adsorbate-free W(110), surface W atom (bonded to 10 W, and to C of the adsorbate; level with the adsorbate-free surface's top heavy atom; one of 2 alike) beside intact adsorbed benzene, coverage 0.88 per nm² / PBEsol ΔSCF on r2SCAN+rVV10 geometries (remark: its lab check passed, but had no case like this) / tungsten 4f7/2 electron binding energy below the Fermi level after calibration against a single experimental peak: 31.18 eV / binding energy offset of the tungsten 4f7/2 photoemission peak from the substrate's own peak: -0.21 eV